Formula; Symmetry; System; Method; Remark; Solute–vacancy binding energy (positive = attractive) [eV]
tetragonal N3 Nb4; I4/mmm, no. 139; Cr diffusion via vacancies, occupying the Nb lattice site, associated with a missing Nb atom; DFT-r2SCAN; not checked against measurements; 0.12